Relaxed structures from a DFT study of interstitial H near the interface of Hf0.5Zr0.5O2/SiO2 on Si(001)

They can include metastable forms and reference structures, such as a clean host or a free molecule. Learned potentials proposed many of the starting structures, and made any amorphous part.

A periodic cell (H5Hf17O130Si122Zr16, charge -1), relaxed in r2SCAN:
290
Lattice="10.8885 0 0 0 10.8885 0 1.0861 -0.355 38.0228" pbc="T T T"
O 2.86 2.737 0.164
O 8.32 8.121 0.22
Si 4.035 3.867 0.292
Si 9.465 9.276 0.265
Si 1.594 1.74 0.418
Si 2.007 7.051 0.376
Si 4.11 9.392 0.417
Si 7.204 6.975 0.501
Si 7.513 1.804 0.565
Si 9.187 3.582 0.603
Si 0.246 8.15 1.539
Si 2.829 0.056 1.609
Si 8.487 0.026 1.714
Si 5.678 2.787 1.652
Si 3.029 5.468 1.726
Si 5.635 8.198 1.745
Si 8.312 5.385 1.798
Si 0.103 2.767 1.857
Si 4.276 1.379 2.97
Si 9.79 6.795 2.993
Si 1.534 9.531 2.994
Si 7.038 9.576 3.044
Si 1.563 4.159 3.071
Si 4.345 6.807 3.131
Si 9.785 1.296 3.195
Si 6.931 4.104 3.159
Si 5.63 0.026 4.379
Si 2.93 2.735 4.371
Si 8.35 2.704 4.441
Si 0.214 5.488 4.438
Si 2.913 8.189 4.385
Si 8.406 8.164 4.362
Si 5.646 5.465 4.533
Si 0.259 10.833 4.49
Si 1.609 1.368 5.783
Si 6.981 1.358 5.78
Si 4.252 4.076 5.798
Si 9.734 4.088 5.773
Si 1.568 6.842 5.779
Si 7.061 6.834 5.8
Si 4.287 9.54 5.76
Si 9.736 9.491 5.79
Si 8.36 -0.014 7.107
Si 0.214 2.721 7.126
Si 5.634 2.722 7.135
Si 2.906 5.463 7.129
Si 5.662 8.184 7.132
Si 2.951 0.013 7.156
Si 8.392 5.444 7.159
Si 11.092 8.152 7.16
Si 9.716 1.348 8.466
Si 4.312 1.372 8.523
Si 1.56 4.105 8.489
Si 6.998 4.074 8.492
Si 4.293 6.799 8.482
Si 9.744 6.797 8.535
Si 1.569 9.521 8.493
Si 7.026 9.537 8.502
Si 11.055 -0.03 9.824
Si 8.346 2.69 9.839
Si 2.95 2.773 9.837
Si 2.948 8.167 9.845
Si 5.69 0.013 9.867
Si 5.641 5.433 9.853
Si 11.093 5.427 9.884
Si 8.364 8.164 9.874
Si 1.557 1.368 11.076
Si 9.681 4.057 11.19
Si 1.587 6.806 11.209
Si 6.982 6.797 11.213
Si 4.346 9.52 11.191
Si 7.025 1.35 11.281
Si 4.312 4.094 11.273
Si 9.706 9.525 11.258
Si 2.958 0.066 12.401
Si 11.058 2.639 12.445
Si 8.32 5.422 12.558
Si 2.96 5.502 12.607
Si 5.671 8.162 12.619
Si 11.11 8.156 12.564
Si 8.33 -0.049 12.685
Si 5.673 2.716 12.656
Si 1.528 4.029 13.722
Si 1.662 9.585 13.748
Si 4.277 1.294 13.923
Si 9.778 1.304 13.937
Si 9.723 6.776 13.882
Si 6.999 4.101 14.043
Si 4.253 6.902 14.049
Si 6.996 9.467 14.124
Si 2.629 2.5 15.07
Si 10.919 5.168 15.071
Si 0.555 0.16 15.173
Si 8.71 2.939 15.204
Si 3.287 8.762 15.216
Si 5.102 10.386 15.23
Si 5.836 5.751 15.336
Si 8.241 7.821 15.386
O 1.564 1.375 15.586
O 9.826 4.066 15.666
O 7.058 6.756 15.744
H 0.805 5.826 16.144
O 3.067 3.283 16.417
O 8.156 2.153 16.521
H 5.385 -0.07 16.628
O 11.224 10.241 16.58
O 5.095 5.427 16.745
O 2.517 8.649 16.682
O 8.987 8.1 16.812
Si 1.309 9.344 17.55
O 6.438 3.534 17.835
Si 7.818 2.703 18.018
Si 2.556 3.359 17.961
O 1.033 3.966 18.002
O 9.999 5.908 17.976
Si 5.287 4.632 18.144
Si 9.784 7.514 18.114
O 11.252 8.198 18.173
O 9.189 3.469 18.468
O 2.606 1.886 18.596
O 3.792 4.192 18.632
Si 10.476 4.481 18.622
O 1.995 10.233 18.708
O 7.383 1.505 18.983
O 5.926 5.519 19.325
O 8.913 7.878 19.439
Si 2.041 0.729 19.567
O 11.409 1.166 19.924
O 6.566 10.09 20.029
O 10.756 4.678 20.183
Si 7.462 0.548 20.281
O 9.055 0.234 20.421
Si 6.391 5.168 20.85
O 2.906 0.592 20.914
Si 9.193 8.013 21.045
Si 10.321 0.969 21.082
O 7.793 4.405 21.055
O 10.477 8.87 21.317
Hf 5.987 8.806 21.401
O 5.294 4.141 21.506
O 6.381 6.666 21.503
O 7.055 1.233 21.675
O 3.307 5.76 21.736
O 9.143 6.508 21.675
Zr 9.707 4.476 21.806
O 10.034 2.385 21.886
O 4.114 8.259 21.863
O 7.931 8.631 21.988
O 2.852 3.164 22.247
O 1.556 7.608 22.243
Si 3.917 4.363 22.281
O 10.869 0.183 22.396
Si 3.052 7.185 22.434
O 5.365 10.326 22.632
Hf 3.125 1.004 22.844
O 11.309 4.844 23.145
Zr 11.443 9.093 23.105
Zr 7.709 6.758 23.318
H 10.167 7.552 23.31
O 2.547 9.949 23.34
Hf 6.572 0.91 23.578
O 4.879 1.974 23.624
O 1.549 1.806 23.729
O 3.878 4.606 23.934
O 8.919 5.027 23.914
O 6.533 5.123 23.856
Hf 10.418 1.541 23.97
O 8.41 2.077 24.004
O 5.905 7.701 23.98
O 3.406 7.229 24.101
Hf 1.824 3.855 24.189
Zr 4.408 9.249 24.183
Zr 10.52 6.213 24.736
O 10.574 -0.222 24.844
O 8.611 7.558 24.936
O 0.751 7.968 24.901
O 6.27 10.213 24.931
Zr 7.581 3.713 25.042
Hf 5.094 6.008 24.999
O 3.714 0.361 25.123
O 10.995 3.085 25.29
O 1.448 5.526 25.471
O 6.607 1.747 25.573
Zr 4.563 2.296 25.76
O 2.698 3.035 25.936
O 5.646 4.09 25.952
Hf 2.226 7.347 26.137
O 3.762 8.802 26.13
O 6.677 6.368 26.408
O 3.837 6.047 26.586
O 9.818 6.1 26.653
O 8.633 9.814 26.665
Zr 6.832 -0.183 26.808
Hf 8.303 7.656 26.891
Hf 10.56 10.463 26.868
O 1.478 0.827 26.95
O 8.031 3.81 26.969
O 1.331 9.183 27.034
Zr 3.053 10.525 26.989
O 9.959 1.503 27.157
Hf 0.93 2.762 27.181
O 4.74 0.949 27.406
O 6.494 8.87 27.652
Zr 6.515 4.984 27.925
O 10.003 7.994 28.137
O 7.302 1.202 28.244
O 1.916 6.878 28.151
O 10.417 3.974 28.26
O 2.257 3.774 28.395
Hf 8.899 2.566 28.465
O 4.917 3.704 28.468
Zr 3.393 5.474 28.561
O 8.057 6.207 28.62
Hf 9.997 5.923 28.783
O 5.227 6.443 28.964
O 2.829 9.74 29.004
O 10.628 10.377 28.982
Zr 0.859 8.562 29.095
Zr 5.625 1.93 29.259
O 0.894 1.91 29.469
O 7.292 3.507 29.485
Hf 5.773 8.371 29.473
O 5.445 10.534 29.761
O 3.738 1.547 29.965
O 11.081 6.962 30.229
Hf 2.348 2.981 30.287
O 9.24 1.913 30.37
O 2.922 5.103 30.469
O 7.385 8.224 30.465
Hf 3.651 10.42 30.628
Zr 10.883 0.529 30.69
O 9.543 4.693 30.827
O 4.445 8.522 31.018
O 0.909 9.398 31.023
O 5.833 2.562 31.337
Zr 7.916 3.284 31.483
O 1.989 0.895 31.705
O 1.045 3.713 31.746
Si 10.57 4.533 32.046
Si 7.706 8.45 32.028
O 3.481 3.381 32.192
O 7.085 4.998 32.173
Hf 11.155 7.885 32.226
O 2.396 7.244 32.349
O 9.167 7.9 32.317
O 9.876 0.16 32.422
O 7.456 10.003 32.384
Si 4.831 2.632 32.615
Zr 2.505 5.204 32.551
O 11.214 5.839 32.735
O 7.778 1.753 32.752
O 3.225 9.869 32.821
O 6.509 7.646 32.877
Si 8.388 0.29 33.022
O 4.289 1.143 33.013
Hf 4.058 7.986 33.043
Si 2.769 0.508 33.095
O 4.738 5.986 33.062
O 9.767 3.619 33.168
Si 6.383 5.993 33.194
O 5.438 3.358 33.951
O 11.21 8.734 34.034
O 1.936 0.813 34.413
O 2.431 5.232 34.526
O 8.222 0.085 34.646
O 7.188 5.87 34.614
Si 9.982 3.463 34.816
O 3.412 7.655 34.923
O 11.507 2.912 35.176
O 8.797 2.528 35.364
O 3.483 2.581 35.444
O 9.637 4.931 35.391
O 9.264 7.488 35.355
Si 1.956 1.989 35.533
Si 5.109 2.84 35.47
Si 2.446 6.49 35.537
Si 10.763 8.159 35.456
O 6.192 1.615 35.641
Si 8.489 6.082 35.567
Si 7.801 1.271 35.651
O 11.828 7.009 35.861
O 5.434 3.846 36.72
O 10.803 9.251 36.699
O 1.864 1.293 37.001
O 2.88 5.902 36.999
O 7.866 6.011 37.072
O 8.151 0.797 37.152
H 5.848 9.605 37.231
H 10.769 3.658 37.306
O 4.113 7.901 37.976

A periodic cell (H5Hf17O130Si122Zr16, charge -1), relaxed in r2SCAN:
290
Lattice="10.8885 0 0 0 10.8885 0 1.0861 -0.355 38.0228" pbc="T T T"
O 2.877 2.751 0.166
O 8.338 8.135 0.217
Si 4.055 3.878 0.292
Si 9.483 9.29 0.264
Si 1.613 1.753 0.423
Si 2.027 7.069 0.382
Si 4.129 9.411 0.429
Si 7.223 6.989 0.5
Si 7.532 1.816 0.57
Si 9.205 3.596 0.611
Si 0.263 8.167 1.546
Si 2.848 0.073 1.623
Si 8.506 0.039 1.72
Si 5.697 2.801 1.658
Si 3.05 5.483 1.729
Si 8.33 5.402 1.803
Si 5.656 8.212 1.752
Si 0.122 2.781 1.863
Si 4.295 1.397 2.984
Si 9.807 6.812 3.003
Si 1.551 9.547 3.005
Si 1.583 4.175 3.078
Si 4.364 6.821 3.137
Si 7.057 9.59 3.054
Si 9.804 1.311 3.202
Si 6.949 4.12 3.166
Si 5.65 0.042 4.392
Si 8.369 2.721 4.45
Si 2.949 2.754 4.386
Si 0.234 5.505 4.448
Si 2.932 8.205 4.394
Si 8.425 8.182 4.377
Si 0.277 -0.038 4.501
Si 5.666 5.482 4.543
Si 1.627 1.385 5.798
Si 7.001 1.376 5.793
Si 4.272 4.096 5.813
Si 9.754 4.105 5.785
Si 1.589 6.859 5.792
Si 7.079 6.85 5.814
Si 9.756 9.511 5.806
Si 4.305 9.556 5.773
Si 8.381 0.009 7.125
Si 0.232 2.739 7.143
Si 2.929 5.484 7.147
Si 5.68 8.202 7.149
Si 2.97 0.029 7.17
Si 5.655 2.742 7.15
Si 8.412 5.461 7.174
Si 0.225 8.17 7.175
Si 4.332 1.389 8.536
Si 9.735 1.371 8.492
Si 1.58 4.125 8.504
Si 7.019 4.092 8.512
Si 4.313 6.82 8.508
Si 9.765 6.816 8.549
Si 1.588 9.539 8.513
Si 7.046 9.557 8.516
Si 11.074 -0.013 9.847
Si 5.711 0.034 9.882
Si 8.364 2.716 9.871
Si 2.971 2.792 9.851
Si 11.114 5.447 9.901
Si 5.667 5.453 9.877
Si 2.967 8.189 9.874
Si 8.386 8.184 9.889
Si 1.577 1.389 11.093
Si 9.701 4.089 11.22
Si 1.6 6.824 11.234
Si 7.012 6.822 11.237
Si 4.372 9.546 11.214
Si 7.041 1.366 11.307
Si 4.335 4.108 11.288
Si 9.721 9.541 11.283
Si 2.986 0.098 12.421
Si 11.074 2.656 12.462
Si 2.981 5.514 12.619
Si 8.356 5.468 12.601
Si 5.701 8.186 12.641
Si 11.12 8.172 12.596
Si 8.342 -0.037 12.715
Si 5.691 2.735 12.684
Si 1.546 4.045 13.734
Si 1.687 9.605 13.749
Si 4.292 1.32 13.965
Si 9.794 1.319 13.956
Si 9.746 6.82 13.965
Si 7.028 4.129 14.056
Si 4.282 6.914 14.051
Si 7.013 9.482 14.175
Si 2.628 2.52 15.104
Si 10.956 5.184 15.102
Si 0.571 0.164 15.18
Si 8.734 2.965 15.22
Si 3.297 8.755 15.216
Si 5.859 5.768 15.35
Si 5.104 10.396 15.262
Si 8.25 7.855 15.495
O 1.571 1.38 15.605
O 9.864 4.075 15.678
O 7.067 6.771 15.804
H 0.874 5.807 16.173
O 8.152 2.196 16.532
O 3.014 3.311 16.461
O 11.244 10.223 16.574
H 5.379 -0.071 16.664
O 5.083 5.408 16.733
O 2.497 8.579 16.659
O 8.93 8.15 16.96
Si 1.337 9.332 17.542
O 6.396 3.521 17.889
O 10.022 5.951 17.929
Si 7.807 2.727 18.034
Si 2.518 3.378 18.01
O 0.999 3.985 18.091
Si 5.256 4.637 18.145
Si 9.804 7.532 18.206
O 11.258 8.247 18.24
O 9.13 3.576 18.463
O 2.577 1.911 18.649
O 2.111 10.222 18.641
O 3.763 4.222 18.656
Si 10.441 4.549 18.665
O 7.398 1.485 18.954
O 5.897 5.563 19.303
Si 2.005 0.692 19.542
O 9.04 7.758 19.631
O 11.325 0.975 19.774
O 6.449 10.049 19.922
Si 7.434 0.45 20.192
O 10.68 4.875 20.213
O 8.981 -0.042 20.292
Si 6.273 5.236 20.849
O 2.812 0.573 20.925
Si 10.132 0.968 20.857
O 9.473 2.422 21.01
O 7.712 4.655 21.218
Si 9.221 8.027 21.23
Hf 5.918 8.83 21.358
O 5.18 4.189 21.463
O 6.228 6.714 21.524
O 7.047 1.099 21.616
O 10.367 9.03 21.601
Zr 9.662 4.264 21.774
O 3.152 5.771 21.761
O 4.074 8.254 21.939
O 7.826 8.576 21.99
O 9.374 6.628 22.092
O 2.795 3.141 22.236
O 10.731 0.501 22.318
Si 3.813 4.38 22.272
O 1.488 7.746 22.25
Si 2.945 7.213 22.456
O 5.314 10.326 22.62
Hf 3.164 1.051 22.826
O 11.003 3.249 22.904
Zr 11.534 9.353 23.172
H 0.694 5.368 23.304
Zr 7.607 6.623 23.265
O 2.564 9.993 23.344
Hf 6.594 0.873 23.529
O 4.919 1.987 23.594
O 8.44 2.055 23.915
O 3.811 4.594 23.925
O 8.953 4.903 23.924
O 6.495 5.022 23.878
Hf 10.476 1.643 24.014
O 1.721 1.672 23.974
O 3.314 7.221 24.121
O 5.859 7.618 24.057
Hf 1.698 3.824 24.18
Zr 4.433 9.213 24.191
O 11.465 7.93 24.745
Zr 10.408 6.163 24.78
O 8.66 7.487 24.813
O 10.704 10.631 24.799
O 6.341 10.163 24.87
Zr 7.566 3.643 25.043
Hf 5.035 5.946 25.018
O 3.829 0.301 25.138
O 11.014 3.152 25.423
O 6.63 1.715 25.537
O 1.345 5.524 25.54
Zr 4.528 2.284 25.717
O 2.705 3.079 25.957
O 5.62 4.05 25.994
Hf 2.151 7.332 26.07
O 3.737 8.77 26.12
O 6.683 6.333 26.387
O 3.776 6.054 26.572
O 8.654 9.784 26.575
O 9.757 6.059 26.665
Zr 6.865 -0.188 26.754
Hf 8.287 7.63 26.828
Hf 10.572 10.459 26.818
O 1.503 0.808 26.95
O 8.024 3.785 26.963
O 1.307 9.148 26.957
Zr 3.076 10.503 26.977
O 9.956 1.483 27.111
Hf 0.982 2.754 27.239
O 4.729 0.986 27.403
O 6.525 8.867 27.617
Zr 6.511 4.966 27.937
O 1.897 6.895 28.128
O 9.973 7.969 28.109
O 7.304 1.175 28.225
O 10.412 3.966 28.287
Hf 8.906 2.541 28.438
O 2.276 3.801 28.426
O 4.917 3.73 28.54
Zr 3.382 5.519 28.571
O 8.028 6.216 28.621
Hf 9.962 5.909 28.813
O 5.222 6.466 28.93
O 10.636 10.371 28.944
O 2.808 9.726 28.972
Zr 0.839 8.549 29.058
Zr 5.622 1.921 29.24
O 0.932 1.905 29.455
O 7.314 3.492 29.47
Hf 5.796 8.386 29.452
O 5.426 10.512 29.723
O 3.749 1.534 29.978
O 11.065 6.969 30.219
O 9.264 1.904 30.348
Hf 2.378 2.992 30.299
O 2.926 5.133 30.481
O 7.4 8.245 30.458
Hf 3.631 10.397 30.604
Zr 10.898 0.521 30.663
O 9.552 4.703 30.832
O 4.453 8.513 30.997
O 0.931 9.394 30.991
O 5.855 2.546 31.334
Zr 7.93 3.277 31.47
O 1.995 0.893 31.702
O 1.06 3.716 31.744
Si 10.587 4.538 32.047
Si 7.723 8.454 32.023
O 3.509 3.392 32.183
O 7.095 4.988 32.165
Hf 11.173 7.896 32.219
O 9.183 7.902 32.308
O 9.895 0.143 32.396
O 2.41 7.252 32.353
O 7.469 10.003 32.396
Si 4.853 2.63 32.611
Zr 2.524 5.212 32.557
O 7.814 1.752 32.743
O 11.233 5.849 32.727
O 3.241 9.872 32.803
O 6.525 7.642 32.863
Si 8.416 0.287 33.018
O 4.299 1.15 33.019
Hf 4.081 7.99 33.033
Si 2.783 0.51 33.089
O 4.755 5.987 33.06
O 9.788 3.626 33.17
Si 6.402 5.99 33.188
O 5.46 3.358 33.947
O 11.222 8.746 34.025
O 1.955 0.812 34.412
O 2.45 5.244 34.532
O 8.261 0.095 34.645
O 7.215 5.874 34.604
Si 10.006 3.471 34.818
O 3.439 7.666 34.915
O 11.53 2.915 35.176
O 8.817 2.539 35.364
O 3.506 2.582 35.442
O 9.662 4.941 35.392
O 9.285 7.497 35.351
Si 1.978 1.988 35.533
Si 5.132 2.84 35.467
Si 2.47 6.507 35.538
Si 10.781 8.173 35.452
O 6.218 1.615 35.634
Si 8.511 6.09 35.564
Si 7.828 1.278 35.651
O 11.852 7.029 35.856
O 5.458 3.846 36.717
O 10.82 9.264 36.696
O 1.886 1.297 37.003
O 2.903 5.925 37.002
O 7.886 6.024 37.069
O 8.175 0.809 37.154
H 5.865 9.628 37.243
H 10.786 3.669 37.31
O 4.131 7.921 37.984

A periodic cell (H5Hf17O130Si122Zr16, charge -1), relaxed in r2SCAN:
290
Lattice="10.8885 0 0 0 10.8885 0 1.0861 -0.355 38.0228" pbc="T T T"
O 2.858 2.735 0.166
O 8.322 8.12 0.214
Si 4.036 3.864 0.29
Si 9.465 9.277 0.255
Si 1.595 1.737 0.423
Si 2.01 7.053 0.375
Si 4.113 9.392 0.414
Si 7.205 6.975 0.499
Si 7.515 1.804 0.566
Si 9.191 3.584 0.602
Si 0.249 8.157 1.534
Si 2.836 0.056 1.61
Si 8.493 0.028 1.71
Si 5.683 2.791 1.651
Si 3.035 5.471 1.723
Si 5.64 8.202 1.744
Si 8.317 5.388 1.795
Si 0.106 2.771 1.858
Si 4.282 1.382 2.969
Si 9.795 6.8 2.989
Si 1.539 9.534 2.993
Si 7.045 9.58 3.042
Si 1.569 4.164 3.07
Si 4.351 6.81 3.128
Si 9.791 1.299 3.194
Si 6.936 4.108 3.158
Si 5.639 0.032 4.378
Si 2.939 2.741 4.369
Si 8.357 2.71 4.439
Si 0.222 5.497 4.436
Si 2.92 8.195 4.383
Si 8.415 8.17 4.36
Si 5.655 5.472 4.531
Si 0.267 10.84 4.488
Si 1.619 1.375 5.782
Si 6.99 1.365 5.778
Si 4.261 4.083 5.796
Si 9.743 4.096 5.769
Si 1.577 6.849 5.778
Si 7.071 6.841 5.798
Si 4.296 9.547 5.757
Si 9.745 9.499 5.788
Si 8.371 -0.004 7.105
Si 0.225 2.732 7.123
Si 5.647 2.733 7.134
Si 2.917 5.472 7.126
Si 5.673 8.194 7.129
Si 2.963 0.022 7.154
Si 8.403 5.454 7.158
Si 0.215 8.163 7.159
Si 4.326 1.382 8.52
Si 9.729 1.36 8.462
Si 1.571 4.116 8.487
Si 7.011 4.085 8.492
Si 4.305 6.808 8.477
Si 9.755 6.809 8.533
Si 1.583 9.531 8.493
Si 7.039 9.548 8.499
Si 11.069 -0.016 9.821
Si 8.363 2.703 9.838
Si 2.966 2.788 9.832
Si 2.966 8.177 9.843
Si 5.705 0.025 9.865
Si 5.654 5.448 9.852
Si 11.108 5.443 9.882
Si 8.377 8.176 9.874
Si 1.575 1.383 11.068
Si 9.695 4.075 11.188
Si 1.603 6.82 11.208
Si 6.994 6.813 11.215
Si 4.366 9.528 11.188
Si 7.044 1.361 11.277
Si 4.325 4.11 11.27
Si 9.722 9.539 11.256
Si 2.974 0.073 12.388
Si 11.084 2.663 12.435
Si 5.69 2.731 12.644
Si 8.333 5.44 12.558
Si 2.977 5.521 12.611
Si 5.693 8.181 12.63
Si 11.129 8.174 12.563
Si 8.349 -0.035 12.685
Si 1.549 4.045 13.728
Si 1.679 9.607 13.749
Si 4.3 1.298 13.899
Si 9.806 1.327 13.918
Si 9.742 6.795 13.877
Si 7.006 4.117 14.038
Si 4.263 6.927 14.058
Si 7.029 9.481 14.142
Si 2.667 2.506 15.051
Si 10.93 5.186 15.066
Si 0.574 0.19 15.168
Si 8.727 2.953 15.178
Si 3.301 8.796 15.228
Si 5.127 10.408 15.227
Si 5.853 5.775 15.333
Si 8.282 7.829 15.412
O 1.595 1.395 15.593
O 9.827 4.09 15.658
O 7.085 6.769 15.724
H 0.791 5.863 16.146
O 3.166 3.289 16.381
O 8.18 2.134 16.482
H 5.396 -0.03 16.622
O 11.216 10.263 16.566
O 2.538 8.716 16.7
O 5.135 5.485 16.765
O 9.011 8.052 16.853
Si 1.301 9.384 17.553
O 6.453 3.531 17.767
Si 2.614 3.378 17.91
O 1.082 3.967 17.88
Si 7.837 2.702 17.967
Si 5.333 4.64 18.129
O 10.075 5.907 18.086
Si 9.808 7.518 18.186
O 11.277 8.218 18.179
O 9.19 3.491 18.413
O 2.669 1.91 18.555
O 3.831 4.223 18.615
Si 10.539 4.423 18.586
O 1.937 10.296 18.722
O 7.408 1.544 18.978
O 6.029 5.476 19.328
O 8.958 7.937 19.503
Si 2.05 0.805 19.552
O 11.451 1.351 19.918
O 6.7 10.115 20.019
O 10.893 4.371 20.14
Si 7.516 0.612 20.297
O 9.117 0.404 20.494
H 10.202 6.496 20.617
O 2.931 0.631 20.884
Si 6.356 5.228 20.898
Si 10.389 1.163 21.106
Si 9.443 7.74 21.136
O 7.899 4.909 21.3
Hf 6.079 8.753 21.293
O 5.33 4.099 21.492
O 10.384 8.969 21.526
O 6.085 6.645 21.602
O 7.013 1.307 21.659
O 3.332 5.772 21.713
Zr 9.921 4.7 21.796
O 7.938 8.232 21.852
O 10.049 2.53 21.983
O 4.163 8.317 21.96
O 2.859 3.174 22.197
O 1.594 7.694 22.151
Si 3.929 4.363 22.253
O 11.043 0.349 22.357
Si 3.066 7.205 22.407
O 9.599 6.708 22.648
O 5.658 10.156 22.63
Hf 3.085 1.086 22.815
Zr 0.677 9.237 23.084
O 11.397 4.849 23.17
Zr 7.609 6.597 23.32
O 2.594 10.005 23.282
Hf 6.594 0.874 23.563
O 4.873 1.896 23.593
O 1.588 1.88 23.804
O 3.874 4.579 23.916
O 6.474 4.992 23.913
Hf 10.423 1.61 23.98
O 8.899 4.783 24.038
O 8.396 1.925 24.056
O 3.35 7.198 24.082
O 5.894 7.607 24.133
Zr 4.468 9.187 24.129
Hf 1.872 3.876 24.27
Zr 10.385 6.097 24.738
O 11.476 7.894 24.7
O 10.615 -0.207 24.786
O 8.602 7.441 24.909
O 6.173 10.197 24.984
O 3.645 0.377 25.133
Zr 7.535 3.615 25.094
Hf 5.056 5.946 25.066
O 10.99 3.107 25.327
O 1.36 5.52 25.511
O 6.561 1.701 25.591
Zr 4.53 2.217 25.779
O 2.699 3.052 26.003
O 5.58 4.04 26.038
Hf 2.128 7.346 26.048
O 3.689 8.781 26.055
O 6.646 6.301 26.451
O 3.737 6.056 26.573
O 8.609 9.761 26.598
O 9.777 6.047 26.678
Zr 6.814 -0.231 26.829
Hf 10.514 10.464 26.815
Hf 8.264 7.591 26.877
O 1.244 9.141 26.932
Zr 3.01 10.488 26.945
O 1.437 0.806 26.95
O 7.981 3.761 27.018
O 9.906 1.488 27.126
Hf 0.903 2.742 27.214
O 4.696 0.902 27.42
O 6.485 8.825 27.66
Zr 6.467 4.925 27.983
O 1.851 6.89 28.105
O 9.927 7.949 28.151
O 7.263 1.15 28.274
O 10.373 3.933 28.287
O 2.203 3.791 28.415
Hf 8.861 2.521 28.477
O 4.863 3.67 28.563
Zr 3.319 5.502 28.558
O 8.009 6.164 28.653
Hf 9.946 5.882 28.814
O 10.595 10.361 28.941
O 5.169 6.424 28.955
O 2.764 9.695 28.952
Zr 11.687 8.534 29.053
Zr 5.58 1.882 29.289
O 0.887 1.886 29.463
O 7.267 3.461 29.512
Hf 5.739 8.345 29.48
O 5.374 10.479 29.755
O 3.695 1.5 29.986
O 11.055 6.942 30.224
Hf 2.337 2.976 30.287
O 9.229 1.88 30.381
O 2.872 5.119 30.472
O 7.35 8.209 30.474
Hf 3.559 10.36 30.601
Zr 10.862 0.5 30.671
O 9.522 4.669 30.838
O 4.386 8.479 31.006
O 0.909 9.374 30.987
O 5.822 2.498 31.36
Zr 7.899 3.252 31.501
O 1.951 0.866 31.714
O 1.031 3.687 31.75
Si 7.689 8.427 32.034
Si 10.558 4.509 32.052
O 3.482 3.378 32.168
O 7.056 4.966 32.177
Hf 11.144 7.868 32.212
O 9.152 7.876 32.307
O 9.866 0.111 32.408
O 2.372 7.229 32.367
O 7.44 9.977 32.404
Si 4.81 2.606 32.625
Zr 2.492 5.19 32.556
O 11.2 5.822 32.729
O 7.785 1.724 32.77
O 3.203 9.85 32.815
O 6.489 7.622 32.879
Si 8.388 0.258 33.032
O 4.249 1.136 33.049
Hf 4.041 7.971 33.046
Si 2.74 0.485 33.1
O 4.717 5.967 33.067
O 9.756 3.6 33.177
Si 6.363 5.969 33.198
O 5.421 3.341 33.953
O 11.194 8.717 34.021
O 1.912 0.788 34.424
O 2.414 5.218 34.533
O 7.177 5.85 34.614
O 8.232 0.065 34.658
Si 9.973 3.449 34.825
O 3.399 7.643 34.925
O 11.497 2.896 35.184
O 9.251 7.477 35.349
O 8.786 2.516 35.372
O 9.627 4.919 35.395
Si 10.75 8.15 35.447
Si 1.945 1.968 35.539
O 3.471 2.562 35.45
Si 5.098 2.819 35.472
Si 2.431 6.479 35.539
O 6.185 1.594 35.637
Si 8.479 6.071 35.566
Si 7.796 1.254 35.655
O 11.814 7.002 35.86
O 5.431 3.831 36.715
O 10.794 9.247 36.686
O 1.858 1.278 37.011
O 2.87 5.901 37.003
O 7.859 6.009 37.073
O 8.143 0.789 37.159
H 5.85 9.606 37.227
H 10.776 3.661 37.306
O 4.118 7.899 37.971
